With r²SCAN+D3(BJ)-ATM, we obtain for ZrSi3O8 (P2/m) a bulk modulus B of 284 GPa.